First-principles data

interstitial O near the interface of amorphous HfO2 on amorphous InGaZn4O7 (5.1 Å into the amorphous InGaZn4O7 from interface 2, bonded to 2 Ga + 2 Zn at charge 0, bonded to 2 Ga + 2 Zn at charge -2) was studied in HISS (remark: one site in one model; shallow levels aren't counted; the defect moves or rebonds away from this site), where its stable charge with the Fermi level at the VBM of amorphous InGaZn4O7 equals 0.00 e and its stable charge with the Fermi level at the CBM of amorphous InGaZn4O7 equals -2 e.